Calculated properties

Q: What does r2SCAN give for an O atom (bonded to 1 In, 1 Ga and 2 Zn; 3.58 Å from the defect) at interstitial H (charge -1; as a hydroxyl; nearest metals Zn at 2.3 Å, Zn at 2.4 Å, Ga at 2.4 Å, Zn at 2.7 Å and Zn at 2.9 Å) in amorphous multicomponent oxide with In, Ga and Zn cations in a mole ratio of 1:3:6 (remark: not checked against measurements; a learned potential made the glass; metals trap two of the electrons, and in HSE06 such forms are almost never as stable as charge +1; without the cell's charged background, about 0.2 eV higher per unit of positive charge; with the core hole its sign may differ)?
A: The initial-state O 1s core-level shift (CLS) from the mean O binding energy in the defect-free film is 0.42 eV and the O 1s binding energy shift without final-state effects, relative to the same atom in the absence of the defect is 0.04 eV.

Q: What does r2SCAN+rVV10 on rev-vdW-DF2 geometries give for an ordered monolayer of the thiol C4H10S (R-SH → RS* + ½ H2, R = butyl) on bare Co(0001) (3.81 molecules per nm², 1 per cell) (remark: not checked against measurements; uncertain by about 0.2 μB)?
A: The spin moment of the ferromagnetic slab after coating minus that before is 0.1 μB per molecule.

Q: What does HSE06 on r2SCAN+rVV10 geometries give for orthorhombic antipolar Hf0.5Zr0.5O2 (space group No. 61, Pbca) containing titanium on 12.5% of its cation sites (σ = 0, single SQS configuration, Hf14Zr14Ti4O64) (remark: not checked against measurements)?
A: The computed VBM–CBM gap (counting any defect levels) is 4.59 eV.

Task: estimate the HSE06 result for wurtzite GaN co-doped with Mg (25% of cation sites) and Nb (12.5% of cation sites) (cell and ions relaxed to zero stress, one Ga30Mg12Nb6N48 SQS cell, single ferroelectric domain) (remark: the same calculation in r2SCAN+rVV10 missed its lab check).
Answer: piezoelectric charge coefficient (d33) 6.5 pm/V, piezoelectric charge coefficient (d31) -2.5 pm/V, piezoelectric charge coefficient (d15) -2.8 pm/V and thin-film piezoelectric coefficient d33,f along c, substrate-clamped 4.53 pm/V

Task: estimate the binary-encounter-Bethe (BEB) theory on Hartree-Fock orbitals with an ωB97M-V threshold result for gaseous MoO(OH) (name: hydroxooxomolybdenum) (remark: not checked against measurements; Hartree-Fock's electronic state may differ from DFT's).
Answer: ⟨σ_ion v⟩ for Maxwellian electrons at kT_e = 2 eV 3e-16 m³/s, ⟨σ_ion v⟩ for Maxwellian electrons at kT_e = 3 eV 1.9e-15 m³/s, ⟨σ_ion v⟩ for Maxwellian electrons at kT_e = 5 eV 1.1e-14 m³/s and ⟨σ_ion v⟩ for Maxwellian electrons at kT_e = 10 eV 5.1e-14 m³/s

Q: What does optB88-vdW//rev-vdW-DF2 give for NH2* on NH-precovered Mo(110), 7.1 NH nm⁻² (simulation cell of 1.12 nm² in the surface plane) (remark: the same calculation in rev-vdW-DF2 missed its lab check on clean surfaces; the layer has a lower arrangement that the search missed; the search may have missed a lower arrangement of the layer)?
A: The formation energy referenced to gas-phase NH3 and H2 is -1.04 eV and the change in E_ads with respect to the pristine surface (positive = less strongly bound) is 0.22 eV.

Task: estimate the r2SCAN ΔSCF on r2SCAN+rVV10 geometries result for a Cl atom (bonded to Zr; one of 4 alike) of intact adsorbed ZrCl4 on (0001)-oriented crystalline SiO2 (α-quartz) with 9.7 geminal surface hydroxyls per nm² (surface concentration Γ = 0.70 nm⁻²) (remark: not checked against measurements).
Answer: Cl 2p3/2 core-level shift with respect to Zr-bound Cl in gaseous ZrCl4 -1.82 eV, initial-state contribution to the chlorine 2p3/2 chemical shift from chlorine bonded to zirconium in ZrCl4 vapour -1.10 eV and final-state contribution to the Cl 2p3/2 core-level shift relative to Cl bonded to Zr in gas-phase ZrCl4 -0.72 eV

Task: estimate the r2SCAN with HSE06 band edges result for Cd on Ge's site in GeSi3 in P-4m2 (an ordered alloy) (remark: a charge may not be stable; a further charge may be stable; this method missed its lab check).
Answer: minimum stable charge state -2 e

Task: estimate the scalar-relativistic Hartree-Fock result for a free pair of neutral cadmium and cesium atoms (lowest electronic state found, relative to the separated-atom limit) (remark: not checked against measurements).
Answer: interaction potential at an internuclear distance of 0.35 Å 9566.8 eV, interaction potential at an internuclear distance of 0.4 Å 6688.3 eV, interaction potential at an internuclear distance of 0.45 Å 4848.9 eV, interaction potential at an internuclear distance of 0.5 Å 3592.3 eV, interaction potential at an internuclear distance of 0.6 Å 2032.2 eV and interaction potential at an internuclear distance of 0.7 Å 1197.0 eV

Task: estimate the transition-state theory on HSE06-D3(BJ)//r2SCAN+rVV10 result for (dimethylamino)trimethylsilane adsorbed on hydroxylated monoclinic HfO2(-111) surface with 2.3 terminal and 2.3 bridging OH groups per nm² (1.31 nm² slab cell, gas phase at 10 Pa) (remark: not checked against measurements).
Answer: common logarithm of the fraction of sites occupied by the intact molecule at equilibrium at 250 °C, disregarding reactions -4.2

Task: estimate the HSE06 result for an N vacancy near the interface of Si3N4 on the polar faces of Al0.25Ga0.75N (5.3 Å into the amorphous Si3N4 from interface 2, the N face, (000-1), of Al0.25Ga0.75N against Si3N4, at a site bonded to 3 Si) (remark: one site in one model).
Answer: total spin magnetic moment (q = +1) 0.00 μ_B and d(Si–Si), shortest across the vacancy in the +1 charge state 2.44 Å

Q: What does HSE06 ΔSCF on r2SCAN geometries give for an In atom (neighbours O at 2.06, 2.10, 2.10, 2.14, 2.20 and 2.56 Å; nearest metal Ga at 3.10 Å; 2.64 Å from the defect) at interstitial H (charge +1; as a hydroxyl; nearest metals In at 2.6 Å, In at 2.6 Å, Ga at 2.8 Å, Zn at 3.1 Å and In at 3.1 Å) in amorphous InGaZnO4 of low density (5.53 g/cm³) (remark: not checked against measurements; a learned potential made the glass; includes a lasting rearrangement of the glass; without the cell's charged background, about 0.2 eV higher per unit of positive charge)?
A: The In 3d core-level binding energy shift relative to the In average in the defect-free film is -0.30 eV.

Task: estimate the r2SCAN result for interstitial W in amorphous Ru50Zr50 (atom relaxed after insertion at the largest voids, unweighted mean over sites) (remark: this method missed its lab check; a learned potential made the glass; other atoms move most in some hops; single hops understate the barrier to diffusion).
Answer: migration barrier of the lowest-energy single hop, relative to its starting site 0.94 eV

Task: estimate the scalar-relativistic LDA result for a free pair of neutral silicon and tungsten atoms (lowest electronic state found, relative to the separated-atom limit) (remark: not checked against measurements).
Answer: interaction potential at an internuclear distance of 0.25 Å 9673.6 eV, interaction potential at an internuclear distance of 0.3 Å 6144.4 eV, interaction potential at an internuclear distance of 0.35 Å 4107.1 eV, interaction potential at an internuclear distance of 0.4 Å 2853.8 eV, interaction potential at an internuclear distance of 0.45 Å 2031.1 eV and interaction potential at an internuclear distance of 0.5 Å 1463.5 eV

Q: What does RPBE on r2SCAN geometries give for a Ta-for-W substitution in WSi2 (tungsten disilicide) in I4/mmm (remark: not checked against measurements; may not be converged with the cell's size)?
A: The Ta impurity formation energy, referenced to bulk Ta and bulk W is -0.25 eV.

Task: estimate the scalar-relativistic r2SCAN result for an isolated pair of neutral Ne and Ni atoms (lowest electronic state found, classical scattering by the repulsive part of the potential, by centre-of-mass energy) (remark: not checked against measurements).
Answer: transport cross section at 100 eV 2.49 Å², transport cross section at 300 eV 1.42 Å², transport cross section at 1000 eV 0.678 Å² and transport cross section at 3000 eV 0.315 Å²